DFT results

surface reaction MoOF4(ads) + Si(ads) → MoOF3(ads) + SiF(ads) on Mo(110) by rev-vdW-DF2 (remark: the saddle is mainly another motion than the bond's breaking) => d(Mo–F) at the transition state for the bond being cleaved 1.90 angstrom, length of the forming F-Si bond in the transition state 2.72 angstrom, transition-state imaginary-mode wavenumber with immobile slab atoms, sign dropped 71 1/cm, net Bader charge of the adsorbate at the transition state -2.07 e, zero-point energy correction to the forward activation energy -0.01 eV